DFT results

Q: What does rev-vdW-DF2 give for the reaction Co(acac)2* → Co(acac)* + acac* on Si-terminated CoSi2(111) precovered with 2.7 acac per nm² (1.49 nm² cell, acac: acetylacetonate) (remark: the barrier may be far too high, as the path may not begin at the reactant's lowest pose; the layer rearranges into a higher form than its reference, and a lower one may exist; the search may have missed a lower arrangement of the layer)?
A: The Co-O distance in the transition state (breaking bond) is 2.51 Å, the magnitude of the transition state's imaginary frequency (rigid slab) is 63 cm-1, the net Bader charge on the adsorbate in the transition state is -2.29 e and the zero-point correction to the forward barrier is -0.06 eV.